at 10600 nm, r2SCAN carried to HSE06's gap by Miller's rule run on SnCdLi2Te4 (I-4), wavelength: 10600 finished: largest phase-matched effective d at 10600 nm = 38.69 pm/V, phase-matched d²/n³ at 10600 nm = 103.8 pm²/V², powder's d at 10600 nm = 42.65 pm/V, largest d for like polarisations at 10600 nm = 58.27 pm/V
r2SCAN+rVV10 run on Rb2OHBr (P2_1/m) finished: magnetic moment = 0.00 μB/atom
PBEsol run on SnRh2Lu (I4/mmm) finished: phonon-limited resistivity at 300 K along the best direction = 5.66 μΩ cm, ratio of the highest to the lowest resistivity by direction = 5.86, phonon-limited resistivity at 77 K by Ziman's formula = 2.35 μΩ cm, rise of the phonon-limited resistivity with temperature at 300 K = 0.35 % per K, Drude lifetime of the electrons at 300 K = 17.1 fs, plasma energy in PBEsol = 4.75 eV
Boltzmann equation in r2SCAN+rVV10 run on BaB2S4 (P4/nbm), temperature: 300 finished: mean lattice thermal conductivity at 300 K by the Boltzmann equation in r2SCAN = 8.68 W/(m K)